Task: estimate the PET-OMAD-S+D3(BJ) (machine-learned potential) result for trigonal AlAsInP (P3m1, #156) (uniaxial strain ∥ [1-100]: +3%, transverse dimensions constant).
Answer: total energy per atom referenced to zero strain 7.222 meV per atom and uniaxial stress (tension positive) 3.246 GPa

Task: estimate the WC result for C40 chromium disilicide (+1.5% biaxial (0001) strain at constant perpendicular cell length).
Answer: total energy per atom referenced to zero strain 7.449 meV per atom and mean in-plane stress (negative in compression) 6.779 GPa

Q: What does PET-OMAD-S (machine-learned potential) give for monoclinic Hf<sub>5</sub>In<sub>2</sub>Rh<sub>8</sub>Ti (P2/m, #10) (-1.2% (100) biaxial strain)?
A: The total energy per atom referenced to zero strain is 3.754 meV per atom and the mean in-plane stress (negative in compression) is -3.038 GPa.

Task: estimate the DFT-PBEsol result for rock-salt YN (Fm-3m) (-1% biaxial strain in the (111) plane).
Answer: total energy per atom referenced to zero strain 3.657 meV per atom and mean in-plane stress (negative in compression) -3.949 GPa

Q: What does DFT-r2SCAN give for monoclinic Cu<sub>2</sub>HgSSe<sub>3</sub>Sn (Cm, #8) (uniaxial strain ∥ [001]: -1.5%, transverse dimensions constant)?
A: The total energy per atom referenced to zero strain is 1.782 meV per atom and the uniaxial stress (tension positive) is -1.468 GPa.

Task: estimate the DFT-r2SCAN result for Hg4ZnSe2Te3 (R3m) (+4.5% shear strain between [0001] and [1-100]).
Answer: total energy per atom referenced to zero strain 2.597 meV per atom and stress in shear 0.585 GPa

Task: estimate the MACE-MPA-0 (machine-learned potential) result for orthorhombic Ga<sub>3</sub>Ti<sub>2</sub>Zn (Cmmm, #65) (uniaxial strain ε = -1% along [100]).
Answer: total energy per atom referenced to zero strain 0.612 meV per atom and uniaxial stress (tension positive) -1.263 GPa

Task: estimate the DFT-PBEsol result for H-type La2Si2O7 (P-1) (+1.5% uniaxial strain along [010]).
Answer: total energy per atom referenced to zero strain 1.251 meV per atom and uniaxial stress (tension positive) 2.043 GPa

Q: What does DFT-r2SCAN give for rhombohedral MnO<sub>3</sub>Ti (R3c, #161) (-2.4% (0001) biaxial strain) (remark: doubtful)?
A: The total energy per atom referenced to zero strain is 13.95 meV per atom.

Q: What does GFN1-xTB (tight binding) give for Ga6As3P2Sb (Cm) (+1% uniaxial strain along [001])?
A: The total energy per atom referenced to zero strain is 0.694 meV per atom and the uniaxial stress (tension positive) is 0.872 GPa.

Q: What does MACE-MPA-0 (machine-learned potential) give for Cs2AuBi (Cmcm) (+3% biaxial strain in the (100) plane)?
A: The total energy per atom referenced to zero strain is 6.177 meV per atom and the mean in-plane stress (negative in compression) is 0.676 GPa.

Q: What does MEAM (force field) give for V3Co (Pm-3n) (+1% uniaxial strain along [110])?
A: The total energy per atom referenced to zero strain is 0.749 meV per atom and the uniaxial stress (tension positive) is 1.862 GPa.